formula & system & theory & remark & Bader atomic charge q(C) in the electronic ground state [e] & q$_{Bader}$(C) with the core hole (hole charge included) [e] & number of electrons gained by the adsorbate on core-hole formation from Bader analysis, which overestimates the charge transfer \\
\hline
a-SiO$_2$ with CH$_3$ bonded to surface Si at 4.1 groups/nm² & C atom (in C7H6O; bonded to H, O and C, and to C of the surface) of reacted benzaldehyde (turned into C8H9O (with CH3 from the slab, on Si)), areal coverage of 0.69 per square nanometer & r2SCAN on r2SCAN+rVV10 geometries & one small patch, and a learned potential made the glass; other products may be lower & 0.54 & -0.57 & 0.60 \\